Simulation summary

TlNO2 (space group P3121) / PBEsol / mean electron effective mass 0.99 electron masses
La2AgPb (space group Fm-3m) / r²SCAN / bulk modulus 53 GPa
Pt4Ag2InGa (space group P4/mmm), +2% biaxial strain parallel to (001), zero out-of-plane strain / r²SCAN / density of states within about 0.4 eV of the Fermi level 0.279 states/eV per atom / mean in-plane stress, positive in tension 6.398 GPa
ZnSnGePAs (space group P1) / PBEsol / density of states within about 0.2 eV of the Fermi level 0.044 states/eV per atom